## gadolinium disilicide–silicon (100) interface, with segregated Sc
r2SCAN results
interface energy: 0.45 J/m^2

## C2/m Ga2O3(100) on F-43m TiPtGe(100)
r2SCAN+rVV10 results
work of separation per unit area: 0.89 J/m^2
shortest distance across the interface: 2.27 Å
interfacial dipole energy: -0.12 eV

## lithium (110) deposited on aluminum fluoride (11−20) (rhombohedral trifluoride type)
r2SCAN+rVV10 with HSE06 band edges results
barrier height ΦBn: 2.31 eV

## crystalline Ir on amorphous Al2O3 with 2 O/nm² between them
r2SCAN results
remark: a learned potential made the glass
Φm,vac (separated metal slab): 5.951 eV
rigid work of separation: 1.611 J/m^2

## Lu3Si5 on Cd2SeTe(001)
r2SCAN with HSE06 band edges results
remark: this method failed a lab check: a barrier's change between two contacts on one III–V crystal; this method failed a lab check: a barrier's change between two nitrides or other such compounds on Si or Ge
barrier height ΦBn: -0.41 eV
barrier height ΦBp: 1.51 eV

## F-43m aluminum arsenide (110)/Pnma strontium hafnate (001)
r2SCAN+rVV10 results
work of separation per unit area: 1.87 J/m^2
shortest distance across the interface: 1.78 Å
interfacial dipole energy: 2.08 eV

## iridium (111) deposited on calcium molybdate (001) (scheelite type)
r2SCAN+rVV10 with HSE06 band edges results
barrier height ΦBn: 0.98 eV

## CuZn (110) deposited on aluminum nitride (11−20) (wurtzite type)
r2SCAN+rVV10 results
equilibrium interfacial distance d0: 2.11 Å